When sodium manganese scandium selenide (Na3Mn2ScSe6) [C2/m, #12] is calculated with DFT-r2SCAN, the electrons per atom (filled shells, Mn 3d) is 5.3, the band centre from the Fermi level (filled shells, Mn 3d) is -3.37 eV, the electrons per atom (filled shells, Sc 3d) is 1.6, the electrons per atom (filled shells, Se 4p) is 4.9 and the band centre from the Fermi level (filled shells, Se 4p) is -2.64 eV.

When Ba6AsTe2Cl3 [C2/m, #12] is calculated with r2SCAN+rVV10, the electrons per atom (filled shells, Te 5s) is 1.8, the band centre from the Fermi level (filled shells, Te 5s) is -11.76 eV, the electrons per atom (filled shells, Te 5p) is 5.4, the band centre from the Fermi level (filled shells, Te 5p) is -3.56 eV, the electrons per atom (filled shells, Cl 3p) is 5.8 and the band centre from the Fermi level (filled shells, Cl 3p) is -6.56 eV.

We ran r2SCAN+U+rVV10 on LiMoCl6 [P1] and found that its electrons per atom (filled shells, Mo 4d) is 4.4, its electrons per atom (filled shells, Cl 3p) is 5.3 and its band centre from the valence band top (filled shells, Cl 3p) is -2.25 eV.

When SrScAsH2 [Cmcm, #63] is calculated with DFT-r2SCAN, the electrons per atom (filled shells, H 1s) is 1.5 and the band centre from the Fermi level (filled shells, H 1s) is -3.84 eV.

We ran DFT-r2SCAN on hafnium indium tin carbide (Hf4InSnC2) [P-6m2, #187] and found that its electrons per atom (filled shells, Sn 5s) is 1.4, its band centre from the Fermi level (filled shells, Sn 5s) is -7.90 eV, its electrons per atom (filled shells, Sn 5p) is 2.8, its band centre from the Fermi level (filled shells, Sn 5p) is -3.42 eV, its electrons per atom (filled shells, C 2p) is 3.3 and its band centre from the Fermi level (filled shells, C 2p) is -3.86 eV.

We ran r2SCAN+rVV10 on K2CeBr4Cl2 [C2/m, #12] and found that its electrons per atom (filled shells, K 3p) is 6.0, its band centre from the valence band top (filled shells, K 3p) is -12.04 eV, its electrons per atom (filled shells, Ce 5d) is 2.1, its electrons per atom (filled shells, Ce 4f) is 1.0, its band centre from the valence band top (filled shells, Ce 4f) is -0.77 eV and its electrons per atom (filled shells, Br 4p) is 5.4.

We ran DFT-r2SCAN on HfZr2NiAg2Al3 [Amm2] and found that its electrons per atom (filled shells, Ag 4d) is 9.6, its band centre from the Fermi level (filled shells, Ag 4d) is -5.83 eV, its electrons per atom (filled shells, Al 3p) is 2.5 and its band centre from the Fermi level (filled shells, Al 3p) is -3.10 eV.

We ran DFT-r2SCAN on Y2ScIrGa3Ge2 [Amm2, #38] and found that its electrons per atom (filled shells, Ge 4p) is 3.0 and its band centre from the Fermi level (filled shells, Ge 4p) is -3.26 eV.

When calcium carbide (CaC18) [P-62m, #189] is calculated with r2SCAN+rVV10, the electrons per atom (filled shells, C 2p) is 2.9 and the band centre from the Fermi level (filled shells, C 2p) is -7.75 eV.

When rubidium lead cerium sulfide (Rb3PbCe2S6) [C2/m, #12] is calculated with r2SCAN+rVV10, the electrons per atom (filled shells, Ce 4f) is 1.1, the band centre from the Fermi level (filled shells, Ce 4f) is -0.80 eV, the electrons per atom (filled shells, S 3p) is 4.8 and the band centre from the Fermi level (filled shells, S 3p) is -2.31 eV.

When C14H15N3 [P-1, #2] is calculated with r2SCAN+rVV10, the electrons per atom (filled shells, C 2p) is 2.8, the band centre from the valence band top (filled shells, C 2p) is -5.63 eV, the electrons per atom (filled shells, H 1s) is 0.7, the band centre from the valence band top (filled shells, H 1s) is -5.98 eV, the electrons per atom (filled shells, N 2p) is 3.5 and the band centre from the valence band top (filled shells, N 2p) is -4.59 eV.

When cesium lithium uranium chloride (CsLiUCl5) [C2/c, #15] is calculated with r2SCAN+U, the electrons per atom (filled shells, Cs 5p) is 6.0, the band centre from the valence band top (filled shells, Cs 5p) is -8.72 eV, the electrons per atom (filled shells, U 6d) is 1.6, the electrons per atom (filled shells, U 5f) is 3.2, the band centre from the valence band top (filled shells, U 5f) is -0.15 eV and the electrons per atom (filled shells, Cl 3p) is 5.5.

We ran DFT-r2SCAN on Ca2Ag9Sn [R-3m] and found that its electrons per atom (filled shells, Ag 4d) is 9.9, its band centre from the Fermi level (filled shells, Ag 4d) is -4.97 eV, its electrons per atom (filled shells, Sn 5s) is 1.9, its band centre from the Fermi level (filled shells, Sn 5s) is -6.65 eV, its electrons per atom (filled shells, Sn 5p) is 3.2 and its band centre from the Fermi level (filled shells, Sn 5p) is -2.13 eV.

We ran r2SCAN+U on barium samarium iron oxide (Ba2Sm2Fe4O11) [Cmmm, #65] and found that its electrons per atom (filled shells, O 2p) is 5.2 and its band centre from the valence band top (filled shells, O 2p) is -2.63 eV.

When rubidium lead chloride (Rb2PbCl6) [Fm-3m, #225] is calculated with r2SCAN+rVV10, the electrons per atom (filled shells, Rb 4p) is 6.0, the band centre from the valence band top (filled shells, Rb 4p) is -8.47 eV, the electrons per atom (filled shells, Pb 6s) is 1.3, the band centre from the valence band top (filled shells, Pb 6s) is -7.69 eV, the electrons per atom (filled shells, Pb 6p) is 1.7 and the electrons per atom (filled shells, Cl 3p) is 5.5.

When yttrium rhodium indium arsenide (YRh5InAs2) [P4/mmm, #123] is calculated with DFT-r2SCAN, the electrons per atom (filled shells, In 5p) is 2.1, the band centre from the Fermi level (filled shells, In 5p) is -3.42 eV, the electrons per atom (filled shells, As 4s) is 1.5, the band centre from the Fermi level (filled shells, As 4s) is -12.62 eV, the electrons per atom (filled shells, As 4p) is 3.4 and the band centre from the Fermi level (filled shells, As 4p) is -5.05 eV.